| Compound | Space group | System | Functional | Remark | Result |
|---|---|---|---|---|---|
| bimolecular gas-phase O-transfer step from Mo(CH2CHCHCH2)2 + N2O to MoO(CH2CHCHCH2)2 + N2 | - | - | PW6B95-D3(BJ)//ωB97X-D3(BJ) | the same calculation in ωB97M-V missed its lab check on activation energies; a far lower saddle may exist | enthalpy of the singlet transition state relative to the separated reactants at 298 K -21.4 kJ mol⁻¹ |
| AlH(CH3)2* dissociation to AlH(CH3)* + CH3* on Co-precovered CoAl(110) (Al/Co termination, 17.6 Co adatoms nm⁻²) | - | 0.91 nm² cell | RPBE//rev-vdW-DF2 | may include the slab's own magnetism; a lower path, on which other bonds change too, may exist; no saddle, as the path falls straight to the products; a reactant or product has no intact minimum; further bonds break past the saddle | peak energy of the proposed reaction pathway with respect to the gaseous reactant -0.03 eV |
| monoclinic zirconium(IV) oxide | P2_1/c | C–Si defect pair (C_O–Si_Zr), charge +3, spin 1/2, on the O site with 3 Zr at a mean 2.09 Å, about C1 symmetry, nucleus: Zr with 7 O at 2.05 to 2.46 Å, 3.21 Å from the atom with the most spin | HSE06 | the isotropic part lacks core polarization | ⁹¹Zr anisotropic hyperfine coupling constant b (A∥ = a + 2b) -2.79 MHz |
| gas-phase dissociative electron attachment e⁻ + SnH3(hmds) → SnH2(hmds) + H⁻ | - | hmds: bis(trimethylsilyl)amido | PBE0-D3(BJ)//ωB97X-D3(BJ) | not checked against measurements | thermochemical threshold at 0 K 2.42 eV |